DFT results

| compound | symmetry | functional | result |
|---|---|---|---|
| triclinic ordered Hf0.25Zr0.5Ti0.25Pt | P1, no. 1 | r²SCAN | modulus of elasticity in shear 56 GPa; elastic modulus 154 GPa |
| MgO | - | r²SCAN | Debye average elastic wave velocity (vm) 6.73 km s⁻¹; maximum sound velocity over all directions 10.22 km s⁻¹; slowest speed of sound in any crystal direction 5.49 km s⁻¹; longitudinal acoustic impedance of the polycrystalline aggregate 35.4 MRayl; amorphous limit of the lattice thermal conductivity at 300 K from the Cahill model 1.73 W/(m K) |